First-principles data

MgZn2O3 (space group No. 40)
functional: rigid-ion Morse (force field)
enthalpy of mixing ΔH_mix from the Pm-3n end members MgO and ZnO: 0.232 meV per atom